## GaBiTe [Cm], Sb_Te defect, site 2a: 0.25 0 0.68
r²SCAN+rVV10 with HSE06 band edges results
unpaired electrons (charge 0): 1
unpaired electrons (charge -1): 0.00